Simulation summary

DFT-r2SCAN predicts that tetragonal BeAl2SiN4 in I-4 has an E_f of -1.5 eV per atom. r²SCAN+U predicts that monoclinic NaAgCu2O4 in P2/m has an E_f of -0.8 eV per atom. DFT-r2SCAN predicts that rhombohedral AlSi2As in R3m has an E_f of -0.2 eV per atom. r²SCAN+rVV10 gives hexagonal ZrCoBe in P63/mmc an E_f of -0.1 eV per atom. DFT-r2SCAN predicts that tetragonal Sr2Y4Bi3O4Te in P4/mmm has an E_f of -2.5 eV per atom. DFT-r2SCAN gives Tc2N in P63/mmc an E_f of -0.2 eV per atom. DFT-r2SCAN gives cubic LuBi3O6 in Ia-3 an E_f of -1.8 eV per atom. r²SCAN+U gives K2Ni2O3 in P21/c an E_f of -1.2 eV per atom. DFT-r2SCAN predicts that ZrNi4Zn in F-43m has an E_f of -0.4 eV per atom. optB86b-vdW gives Ta5Se2 in I4/mmm an E_f of -0.4 eV per atom. DFT-r2SCAN gives orthorhombic MgCd2In2As2Se2S in Imm2 an E_f of -0.8 eV per atom. r²SCAN+rVV10 predicts that monoclinic PF3 in Cm (treated as non-magnetic) has an E_f of -2.5 eV per atom.